First-principles data

K2TaNbO6 (P4/mmm), biaxial ε∥ = -0.5%, (110) plane / PBEsol / energy relative to the unstrained cell: 0.902 meV/atom / mean in-plane stress, positive in tension: -2.005 GPa
PdAuSn8 (C222), -2.25% biaxial strain in the (001) plane / PBEsol (remark: doubtful) / energy relative to the unstrained cell: 11.35 meV/atom
Si2GeO6 (C222), biaxial ε∥ = +2%, (001) plane / LDA / energy relative to the unstrained cell: 3.767 meV/atom / mean in-plane stress, positive in tension: 2.254 GPa
Cd4SSeTe2 (Pm), (001)-plane biaxial strain: +2.4%, cell clamped out of plane / Stillinger-Weber (force field) / energy relative to the unstrained cell: 12.03 meV/atom / mean in-plane stress, positive in tension: 2.580 GPa
ordered Mg0.375Zn0.625O (Pm), biaxial ε∥ = +2%, (001) plane / PBE / energy relative to the unstrained cell: 4.312 meV/atom / mean in-plane stress, positive in tension: 2.849 GPa
In6PAs4Sb (P3m1), ε_[0001] = +2.4%, uniaxial / PET-OMat-S (machine-learned potential) / energy relative to the unstrained cell: 4.088 meV/atom / uniaxial stress, positive in tension: 1.825 GPa
ordered In0.2Ga0.8As (R3m), ε_[1-100] = -0.8%, uniaxial / PBE / energy relative to the unstrained cell: 0.483 meV/atom / uniaxial stress, positive in tension: -0.729 GPa
β-Ga2O3 (C2/m), +2% biaxial strain in the (100) plane / GFN1-xTB (tight binding) / energy relative to the unstrained cell: 3.218 meV/atom / mean in-plane stress, positive in tension: 2.130 GPa
ScGaAlN3 (Imm2), biaxial ε∥ = +2%, (001) plane / PET-MAD-S 1.6+D3(BJ) (machine-learned potential) / energy relative to the unstrained cell: 12.88 meV/atom / mean in-plane stress, positive in tension: 10.39 GPa
LaYAl2O6 (R32), ε_[0001] = -1%, uniaxial / SevenNet-l3i5+D3(BJ) (machine-learned potential) / energy relative to the unstrained cell: 1.073 meV/atom / uniaxial stress, positive in tension: -3.264 GPa
ordered Cd0.5Zn0.5S (P3m1), biaxial ε∥ = -1.2%, (0001) plane / PBEsol / energy relative to the unstrained cell: 2.052 meV/atom / mean in-plane stress, positive in tension: -1.351 GPa
Bi2FeAlO6 (R3), biaxial ε∥ = -0.75%, (0001) plane / MACE-MPA-0 (machine-learned potential) / energy relative to the unstrained cell: 1.385 meV/atom / mean in-plane stress, positive in tension: -2.393 GPa